Simulation summary

| Crystal | Case | Functional | d_NN(As–Ga) at q = +1 [Å] | d_NN(As–Ga) at q = 0 [Å] | d_NN(As–Ga) at q = -1 [Å] |
|---|---|---|---|---|---|
| gallium(III) antimonide | As interstitial defect | hybrid DFT (HSE06) | 2.33 | 2.37 | 2.32 |